Simulation summary

With r2SCAN, we obtain for Sn3Cd2HgTe6 (space group P3m1) a hole mass (harmonic mean over directions) of 0.548 m_e. Calculations on tetragonal MgSb2 (space group I4_122) with PBEsol yield a hole mass (harmonic mean over directions) of 0.172 m_e, a shear modulus (Hill average) of 11.99 GPa, a Young's modulus (Hill average) of 32.01 GPa, an elastic constant C11 of 36.39 GPa, an elastic constant C12 of 30.73 GPa and an elastic constant C13 of 24.78 GPa. With PBEsol, we obtain for rhombohedral Ca2RbO6I (space group R-3) (remark: doubtful) a hole mass (harmonic mean over directions) of 4.287 m_e. With PBEsol, we obtain for monoclinic CsAsH2 (space group Cm) (remark: doubtful) a hole mass (harmonic mean over directions) of 1.105 m_e.